## bare Ru(0001) surface versus a methylated amorphous SiO₂ surface used to model SiOCH, with 2.8 Si-CH₃ and 1.4 OH per nm², initial uptake of tricarbonyl(trimethylenemethane)ruthenium after the inhibitor butanal (100 Pa; a full layer wherever it stays), precursor at 10 Pa
transition-state theory on rev-vdW-DF2//r2SCAN+rVV10 (no better than guessing on published processes) results
remark: this method missed its lab check on sticking probabilities; first steps on ideal surfaces, not a film's selectivity; one patch of a glass that a learned potential made; the limits are for a further step that takes 1 s or no time; the slab may have a lower form; this approach missed its lab check on selectivity; uptake on Ru(0001) may be too high; uptake on SiOCH may be too low
lower bound on log10 of the ratio of uptake rates, Ru(0001) to SiOCH, at 250 °C: -1.4
lower bound on log10 of the ratio of uptake rates, Ru(0001) to SiOCH, at 350 °C: -1.3
upper bound for the uptake rate on Ru(0001) relative to that on SiOCH, as log10, at 250 °C: 1.0
upper bound for the uptake rate on Ru(0001) relative to that on SiOCH, as log10, at 350 °C: 2.9